Calculated properties

We ran LDA (VWN) on the (110) surface of LiI in Fm-3m (4.2 Å film) (remark: doubtful: it includes the strain energy of another functional's geometry) and found that its γ_surf is 0.22 J/m2. When the (110) surface of Fe5Co2Pt2Ni in P4mm (7.6 Å film) is calculated with MACE-MPA-0 (machine-learned potential), the γ_surf is 2.15 J/m2. When the Ti2TaSiC4 (11-20) surface in P3m1, no. 156 (d_slab = 4.9 Å) is calculated with r2SCAN, the γ_surf is 2.05 J/m2. We ran HSE12s on the PdCo (11-20) surface in P-6m2, no. 187 (d_slab = 6.6 Å) (remark: doubtful: it includes the strain energy of another functional's geometry) and found that its γ_surf is 1.13 J/m2. When the LiCsSeO4 (1 1 0) surface in F-43m, no. 216 (d_slab = 8.6 Å) is calculated with HSE06, the γ_surf is 0.29 J/m2. We ran PET-OMAD-S (machine-learned potential) on the In2AuBaGe (1 0 0) surface in I4mm, no. 107 (d_slab = 4.7 Å) and found that its γ_surf is 0.67 J/m2. We ran r2SCAN on the Sr3P2 (10-10) surface in P-3m1, no. 164 (d_slab = 8.8 Å) and found that its γ_surf is 1.15 J/m2. We ran PBEsol on the PbN3Br (0 1 0) surface in Pnma, no. 62 (d_slab = 6.3 Å) and found that its γ_surf is 0.23 J/m2. We ran HSE06 on the Ag2SrTe2 (0 1 0) surface in C2/c, no. 15 (d_slab = 8.8 Å) and found that its γ_surf is 0.46 J/m2. When the Al4NiSc2Si2 (1 0 1) surface in I4/mmm, no. 139 (d_slab = 7.8 Å) is calculated with LDA (remark: doubtful: it includes the strain energy of another functional's geometry), the γ_surf is 1.61 J/m2. We ran PBEsol on the ZnPd2Ba6 (11-20) surface in P-31m, no. 162 (d_slab = 11.8 Å) and found that its γ_surf is 0.50 J/m2. We ran PBEsol on the HgCd2MgTe4 (11-20) surface in P3m1, no. 156 (d_slab = 4.6 Å) and found that its γ_surf is 0.22 J/m2. We ran r2SCAN+D4+SOC on the AlLiRb2H6 (1 1 0) surface in Fm-3m, no. 225 (d_slab = 5.6 Å) (remark: doubtful: it includes the strain energy of another functional's geometry) and found that its γ_surf is 0.43 J/m2. When the (001) surface of NbMn4P2 in P42/mnm (3.6 Å film) is calculated with r2SCAN+rVV10 (remark: doubtful: it includes the strain energy of another functional's geometry), the γ_surf is 2.98 J/m2. We ran BEEF-vdW on the (001) surface of SrCu2In5 in C2/m (8.1 Å film) (remark: doubtful: it includes the strain energy of another functional's geometry) and found that its γ_surf is 0.56 J/m2. When the AlPd3 (1 0 1) surface in I4/mcm, no. 140 (d_slab = 8.9 Å) is calculated with EAM (force field) (remark: doubtful), the γ_surf is 1.39 J/m2. When the Li2O (1 0 0) surface in P42/mnm, no. 136 (d_slab = 10.7 Å) is calculated with HISS (remark: doubtful: it includes the strain energy of another functional's geometry), the γ_surf is 0.92 J/m2. We ran HSE06 on the Eu2CN2Cl2 (0 1 0) surface in C2/m, no. 12 (d_slab = 10.3 Å) (remark: doubtful: it includes the strain energy of another functional's geometry) and found that its γ_surf is 0.41 J/m2. When the PtIr2 (0001) surface in P-3m1, no. 164 (d_slab = 13.4 Å) is calculated with PET-OMAD-S (machine-learned potential), the γ_surf is 2.88 J/m2. We ran LDA on the Hg2U (11-20) surface in P6/mmm, no. 191 (d_slab = 5.1 Å) (remark: doubtful: it includes the strain energy of another functional's geometry) and found that its γ_surf is 1.17 J/m2. When the Al2Cu3Ag2 (0 0 1) surface in C2/m, no. 12 (d_slab = 13.8 Å) is calculated with MACE-MPA-0 (machine-learned potential), the γ_surf is 0.93 J/m2. We ran HSE06 on the (110) surface of ε-Ti2N in P42/mnm (13.9 Å film) (remark: doubtful: it includes the strain energy of another functional's geometry) and found that its γ_surf is 2.62 J/m2. When the CrWNb2C2 (1 1 0) surface in P4mm, no. 99 (d_slab = 11.1 Å) is calculated with PBEsol, the γ_surf is 2.45 J/m2. When the Ag7Pd5 (1 0 0) surface in C2/m, no. 12 (d_slab = 6.4 Å) is calculated with PBEsol, the γ_surf is 1.41 J/m2. When the InZrSeS (11-20) surface in R3m, no. 160 (d_slab = 3.6 Å) is calculated with HSE06 (remark: doubtful: it includes the strain energy of another functional's geometry), the γ_surf is 0.45 J/m2. We ran HSE06 on the AlGa3Pt2Sc2 (0 1 0) surface in Cm, no. 8 (d_slab = 8.4 Å) (remark: doubtful: it includes the strain energy of another functional's geometry) and found that its γ_surf is 1.68 J/m2. When the (001) surface of scheelite-type ScVO4 in I41/a (5.3 Å film) is calculated with HSE06, the γ_surf is 0.47 J/m2. We ran PET-OMAD-S (machine-learned potential) on the (010) surface of SrLaCuSe3 in P21/m (6.2 Å film) and found that its γ_surf is 0.72 J/m2. We ran HSE06 on the Zn2IrSr (10-10) surface in R-3m, no. 166 (d_slab = 9.9 Å) (remark: doubtful: it includes the strain energy of another functional's geometry) and found that its γ_surf is 1.17 J/m2. When the ZnBeTe2 (0 1 0) surface in Cm, no. 8 (d_slab = 6.2 Å) is calculated with r2SCAN, the γ_surf is 0.38 J/m2. We ran HSE06 on the KAs (0 0 1) surface in P212121, no. 19 (d_slab = 17.3 Å) and found that its γ_surf is 0.19 J/m2. We ran HSE06 on the LuNaSe2 (11-20) surface in R-3m, no. 166 (d_slab = 8.0 Å) and found that its γ_surf is 0.70 J/m2.